| formula | symmetry | case | method | remark | result |
|---|---|---|---|---|---|
| PuBr3 | - | sheet | LDA+U+SOC | - | VBM depth below vacuum 6.47 eV |
| La2NiCu | P21/m, No. 11 | - | HSE06 | doubtful: it includes the strain energy of another functional's geometry | E_form -0.25 eV/atom |
| Ru3Co5 | Cmmm, No. 65 | - | mBEEF | - | near-Fermi-level density of states (DOS, window half-width ≈ 0.2 eV) 1.010 states/eV per atom; spin polarisation in the vicinity of the Fermi level 1.00 %; largest single-site spin moment (m_max) 1.967 μB |
| GeSb4S7 | P-3m1, No. 164 | +1.5% biaxial (0001) strain at constant perpendicular cell length | HSE06 | - | computed bandgap 0.81 eV |